Calculated properties

formula & space group & system & theory & remark & local spin population from Voronoi analysis [electrons] \\
\hline
monoclinic HfO$_{2}$ & P2$_{1}$/c & (Nb$_\text{Hf}$–O$_\text{i}$) defect complex, charge 0, spin 1/2, about C1 symmetry, nucleus: Nb with 7 O at 1.93 to 2.33 Å, part of the defect, 3.66 Å from the atom with the most spin & DD-PBE0 on HSE06 geometries & this charge is never the stable one & -0.001 \\
4H-SiC & P63mc & Ti on Si's site next to interstitial C, 4H polytype, charge +1, spin 1/2, on the quasi-cubic site of Si, about Cs symmetry, nucleus: Ti with 6 C at 1.98 to 2.59 Å, part of the defect, 2.31 Å from the atom with the most spin & DD-PBE0 on HSE06 geometries & this charge is never the stable one & 0.285 \\